Computed values

BiIn2GaS6 [P21/m] | HSE06 | theoretical least direct gap 2.76 eV | theoretical band gap with spin-orbit coupling 2.33 eV
MgIrO4 [P21/c] | PBEsol | net magnetic moment 0.00 μB per atom
NiVTe2 [P-3m1] | r²SCAN | density 7.13 g/cm³ | energy above competing phases 115 meV/atom | cohesive energy 3.78 eV/atom | states at Fermi level 0.50 per eV per atom
AlSbO3 [R-3] | HSE06 | theoretical least direct gap 4.67 eV | theoretical band gap with spin-orbit coupling 3.85 eV
ErPdP [Pnma] | r²SCAN (remark: 4f moments left out) | net magnetic moment 0.00 μB per atom
SrZnAl [C2/m], (001) surface | r²SCAN | work function 2.33 eV
Ta4Nb5 [I4/mmm] | r²SCAN | shear modulus 47 GPa | Young's modulus 129 GPa
La2I3Cl3 [Cm] | r2SCAN+rVV10 | bulk modulus 26 GPa
Sr2Sc2O5 [Pbam] | r²SCAN | volume 14.3 Å³ per atom
Al2Se3 [R-3m] | r2SCAN+D4 | formation energy -0.92 eV per atom [experimental value: Al2Se3 (phase not stated): formation enthalpy = -129 kcal/mol (298 K)]
Cu2Ga2Te3Se [C2] | r²SCAN | shear modulus 29 GPa | Young's modulus 75 GPa
GeVO(PO4) [P-1] | HSE06 | theoretical least direct gap 3.03 eV | density 3.84 g/cm³ | energy above competing phases 35 meV/atom